Simulation summary

formula & symmetry & method & result \\
\hline
LaCo$_{4}$B (lanthanum cobalt boride) & No. 191 & r²SCAN & mean atomic volume 12.9 Å³/atom \\
FeCo$_{3}$Rh$_{4}$Si$_{4}$ (iron cobalt rhodium silicide) & No. 6 & GGA-PBEsol & mean atomic volume 11.7 Å³/atom \\
layered perovskite Sr2MoO4 & I4/mmm & r2SCAN+rVV10 & largest site-resolved magnetic moment 0.84 Bohr magnetons; magnetic polarization J 0.00 T; absolute value of the spin polarization at E$_{F}$ 0.00 %; min(E$_{non}$-FM) − E$_{FM}$ -73 meV per magnetic atom \\
Sc$_{2}$VON$_{2}$ & No. 164 & r²SCAN & calculated bandgap 0.70 eV \\